Computed values

Calculations on the reaction O-H* + B(NMe2)3 → O-B(NMe2)2* + HNMe2 (first ligand exchange) on α-cristobalite SiO2(101) with 4.9 single silanols per nm² (1.63 nm² cell) with r2SCAN+rVV10 yield a d_B–O (newly formed bond, final state) of 1.42 angstrom.